Computed values

According to rigid-ion Morse (force field), SnGeO4 (I-4m2) (+1.2% uniaxial deformation along [001]) has a lowest zone-centre optic mode frequency (negative when imaginary) of 195.0 cm-1.
At the PET-OMat-S (machine-learned potential) level, SnSi2Ge3 (I-4m2) shows a cell volume per atom of 24.4 Å³/atom.
In experiments on unstrained SrLaGaO4 (I4/mmm), the static permittivity is 22 (300 K, at 10 GHz). At the DFT (PBEsol) level, SrLaGaO4 (I4mm) (-1.5% biaxial strain in the (100) plane, other dimensions held) shows an ε(0) of 26.3.
According to PBEsol+D3, SnGeSi2O8 (Immm) (at 12 GPa) has a mh* (harmonic average over directions) of 1.268 m_0.